First-principles data

crystal	symmetry	case	method	remark	result
rhombohedral BaTiO3	R3m	Sc on Ba's site	HSE	-	nearest-neighbour Sc–O distance, charge state +1 2.06 Å; off-center displacement of Sc (charge state +1) 0.91 Å; nearest-neighbour Sc–O distance, charge state 0 2.05 Å; off-center displacement of Sc (charge state 0) 0.91 Å
normal spinel Al2MgO4	-	scandium-for-aluminum substitution (ScAl)	r²SCAN	this charge state isn't settled	nearest-neighbour Sc–O distance, charge state +1 1.99 Å; off-center displacement of Sc (charge state +1) 0.09 Å